DFT results

According to HSE06 on r²SCAN geometries, an O atom (bonded to 4 Zn at 1.87 to 2.02 Å) in low-density a-InGaZnO4 (ρ = 5.53 g/cm³) (defect-free, quenched sample 5) (remark: such values missed their lab check; a learned potential made the glass) has a quadrupole coupling C_Q of ¹⁷O of 2.18 MHz.